At the r2SCAN level, tetragonal Ti<sub>5</sub>Cu<sub>4</sub>Al (P4/mmm, no. 123) shows a formation enthalpy of -0.13 eV atom⁻¹. At the BLYP level, tetragonal Mn<sub>3</sub>Co<sub>4</sub>Ga (P4/mmm, no. 123) (remark: doubtful: it includes the strain energy of another functional's geometry) shows a formation enthalpy of -0.02 eV atom⁻¹.